Computed values

1. hydroxylated α-cristobalite SiO2(101) (single silanols, 4.9 OH/nm²), band of the bend of OH bonded to Si (mixed with the Si-O stretch of OH bonded to Si; the higher in wavenumber of 2 such; one mode per cell) at the reacting site before the step O-SiH2I* + H2O → O-SiH2(OH)* + HI (earlier: SiH2I2 binds at O-H and loses I as HI), 1.6 nm² cell: DFT-PBEsol (remark: not checked against measurements) IR intensity per cell from the dynamic dipole normal to the surface 100 km/mol